Computed values

zinc(II) iodide in Fdd2; r2SCAN+rVV10; B$_{0}$ 10 GPa
Rb$_{2}$Ag$_{2}$Cu$_{2}$TiWS$_{8}$ in Pma2; r2SCAN; cell volume per atom 25.8 A^3/atom